DFT results

Crystal  Space group  Case  Method  V/N [Å³/atom]
MnSc3C4  Immm  no spin  DFT (r2SCAN)  11